DFT results

According to DFT (r2SCAN), La4SeS3Cl4 (Pm) has an average distance between Se and its 5 nearest neighbours of 3.161 Å and an average distance between S and its 5 nearest neighbours of 3.118 Å.